{"formula": "freestanding (001)-oriented tetragonal Hf0.5Zr0.5O2 (P42/nmc) thin film with a thickness of 2 cation layers", "case": "indexed using lattice parameters 3.6, 3.6 and 5.2 Å, Hf planes alternating with Zr planes, 2 exchange(s) of type O → 2 F per 26 Å² on each of the two surfaces", "xc": "r2SCAN on r2SCAN+rVV10 geometries", "remark": "not checked against measurements; the film left that phase as it relaxed, and what it became depends on the search; the bare film was held to its symmetry", "energy change from the bare film (per O replaced by 2 F, taking up HF and giving off H2O, negative if favorable) [eV]": -2.271}
{"formula": "free-standing (001) slab of polar orthorhombic (Pca21) ZrO2 with 6 cation layers", "case": "polar c axis, 4 H2O adsorbed on each surface per 27 Å² cell, surfaces labeled by the as-cut polarization", "xc": "PBEsol on r2SCAN+rVV10 geometries", "remark": "the same calculation in r2SCAN+rVV10 missed its lab check; the film left that phase as it relaxed, and what it became depends on the search; rough, as the bare film leaves this phase", "energy change from the bare film (per H2O taken up, negative if favorable) [eV]": -1.118}
{"formula": "free-standing (011) slab of polar orthorhombic (Pca21) HfO2 with 8 cation layers", "case": "P ∥ c, F⁻(ads) on the P+ face and substitutional F_O on the P− face, 2 of each per 37 Å² cell", "xc": "r2SCAN on r2SCAN+rVV10 geometries", "remark": "not checked against measurements; includes the effect of the field from its faces' net charge; it may have no barrier to the lower form; rough, as the bare film leaves this phase; only metastable", "energy change from the bare film (per pair of charges put on the faces, taking up HF and giving off H2O, negative if favorable) [eV]": -1.688}